DFT results

## HBr/Si(100) at a coverage of 3.4 HBr per nm², starting from the clean p(2×2) buckled-dimer surface, 1.18 nm² surface cell
r²SCAN+rVV10 results
remark: from a provisional projection
mean Br-Si ICOHP for added Br bonded to 1 Si: -6.23 eV
mean Br-Si bond order (ICOBI) for added Br bonded to 1 Si: 0.91

## Br-adsorbed NiSi(010) (3.5 atoms/nm² on the bare surface, Pnma setting with b shortest), 1.13 nm² surface cell
r²SCAN+rVV10 results
remark: a rebuilt layer, which a real surface needn't reach; from a provisional projection; the starting surface has a lower form
mean Br-Si ICOHP for added Br bonded to 1 Si: -6.04 eV
mean Br-Si bond order (ICOBI) for added Br bonded to 1 Si: 0.86

## initially bare Si0.5Ge0.5(100), with buckled dimers (p(2×2)), after adsorbing 9.8 Br per nm², 1.23 nm² cell
r²SCAN+rVV10 results
remark: a rebuilt layer, which a real surface needn't reach; from a provisional projection; one random arrangement of the alloy
mean Br-Si ICOHP for added Br bonded to 1 Si: -6.40 eV
mean Br-Si bond order (ICOBI) for added Br bonded to 1 Si: 0.92

## rearranged configuration of a-Si3N4 with surface NH2 and NH after Br-for-NH2 substitution at 3.4 nm⁻², 1.16 nm² surface cell
r²SCAN+rVV10 results
remark: a rebuilt layer, which a real surface needn't reach; from a provisional projection; one patch of a glass that a learned potential made
mean Br-Si ICOHP for added Br bonded to 1 Si: -6.32 eV
mean Br-Si bond order (ICOBI) for added Br bonded to 1 Si: 0.83